## reaction Ni(CH2CHCH2)(Cp)* → Ni(CH2CHCH)(Cp)* + H* on Al/Ni-terminated NiAl(110) precovered with 3.0 (Cp) per nm², 1.64 nm² cell
RPBE//rev-vdW-DF2 results
remark: the barrier may be too high, as the path starts above the reactants' lowest state
energy of the transition state relative to the gas-phase reactant: 2.86 eV